Computed values

Crystal  System  Functional  Remark  Surface work function prior to functionalisation [eV]
clean Cu(111)  ordered monolayer of the thiol C11H24OS (R-SH → RS* + ½ H2, R = 11-hydroxyundecyl), 3.64 molecules per square nanometre, with 1 in the computational cell  rev-vdW-DF2  not checked against measurements  5.07
clean Co(0001)  ordered monolayer of the phosphonic acid C11H25O3P (R-PO(OH)2 → RPO3H* + ½ H2, R = undecyl), 4.76 molecules per square nanometre, with 1 in the computational cell  optB88-vdW on rev-vdW-DF2 geometries  not checked against measurements; noisy by about 0.05 eV  5.24
clean Mo(110)  ordered monolayer of the thiol C11H24S (R-SH → RS* + ½ H2, R = undecyl), 4.77 molecules per square nanometre, with 1 in the computational cell  optB88-vdW on rev-vdW-DF2 geometries  not checked against measurements; noisy by about 0.05 eV  4.85
clean W(110)  ordered monolayer of the carboxylic acid C13H26O2 (R-COOH → RCOO* + ½ H2, R = dodecyl), 3.54 molecules per square nanometre, with 1 in the computational cell  r2SCAN+rVV10 on rev-vdW-DF2 geometries  not checked against measurements  5.02
clean TiN(100) surface  ordered monolayer of the phosphonic acid C8H19O3P (R-PO(OH)2 → RPO3* + H2, R = octyl), 3.2 molecules per square nanometre, with 2 in the computational cell  optB88-vdW on rev-vdW-DF2 geometries  not checked against measurements; noisy by about 0.05 eV  3.19